RhCrSbO6 (P42nm) was studied in r2SCAN+U, where its mean Bader atomic volume of chromium equals 7.5 Å3, its mean Bader atomic volume of rhodium equals 10.9 Å3, its mean Bader atomic volume of antimony equals 9.0 Å3 and its mean Bader atomic volume of oxygen equals 11.4 Å3.

Within r2SCAN+U, CrGaMgO4 (P4122) is found to have a mean Bader atomic volume of magnesium of 4.4 Å3, a mean Bader atomic volume of gallium of 8.8 Å3, a mean Bader atomic volume of chromium of 7.5 Å3 and a mean Bader atomic volume of oxygen of 12.5 Å3.

Al3ZnPt4Sr2 (P-4m2) was studied in DFT-r2SCAN, where its mean Bader atomic volume of strontium equals 17.7 Å3, its mean Bader atomic volume of platinum equals 31.0 Å3, its mean Bader atomic volume of zinc equals 14.4 Å3 and its mean Bader atomic volume of aluminum equals 7.7 Å3.

Within DFT-r2SCAN, ZnMg2SeS2 (Cmc21) is found to have a mean Bader atomic volume of magnesium of 6.5 Å3, a mean Bader atomic volume of zinc of 13.9 Å3, a mean Bader atomic volume of selenium of 37.2 Å3 and a mean Bader atomic volume of sulfur of 36.2 Å3.

C2H4O2N2 (P21/c) was studied in r2SCAN+rVV10, where its mean Bader atomic volume of carbon equals 6.5 Å3, its mean Bader atomic volume of hydrogen equals 3.9 Å3, its mean Bader atomic volume of oxygen equals 16.3 Å3 and its mean Bader atomic volume of nitrogen equals 12.2 Å3.

Within r2SCAN+U, FeF4 (iron(IV) fluoride) (P212121) is found to have a mean Bader atomic volume of iron of 6.5 Å3 and a mean Bader atomic volume of fluorine of 13.7 Å3.

Within DFT-r2SCAN, AgCu3Y2Ge4 (P-4m2) is found to have a mean Bader atomic volume of yttrium of 16.0 Å3, a mean Bader atomic volume of copper of 14.9 Å3, a mean Bader atomic volume of silver of 19.0 Å3 and a mean Bader atomic volume of germanium of 19.8 Å3.

PuPt2In7 (I4/mmm) was studied in DFT-r2SCAN, where its mean Bader atomic volume of plutonium equals 24.0 Å3, its mean Bader atomic volume of platinum equals 25.5 Å3 and its mean Bader atomic volume of indium equals 23.0 Å3.

MgV2O6 (magnesium metavanadate) (C2/m) was studied in DFT-r2SCAN, where its mean Bader atomic volume of magnesium equals 5.0 Å3, its mean Bader atomic volume of vanadium equals 7.2 Å3 and its mean Bader atomic volume of oxygen equals 15.8 Å3.

Within r2SCAN+rVV10, Sb2S3 (diantimony trisulfide) (P21/c) is found to have a mean Bader atomic volume of antimony of 23.0 Å3 and a mean Bader atomic volume of sulfur of 28.1 Å3.

Within DFT-r2SCAN, Zn4Pd2La3 (C2/m) is found to have a mean Bader atomic volume of lanthanum of 23.1 Å3, a mean Bader atomic volume of palladium of 25.9 Å3 and a mean Bader atomic volume of zinc of 20.5 Å3.

Within DFT-r2SCAN, ZnTiZr2N (P4/mmm) is found to have a mean Bader atomic volume of zirconium of 16.1 Å3, a mean Bader atomic volume of titanium of 13.1 Å3, a mean Bader atomic volume of zinc of 23.7 Å3 and a mean Bader atomic volume of nitrogen of 12.2 Å3.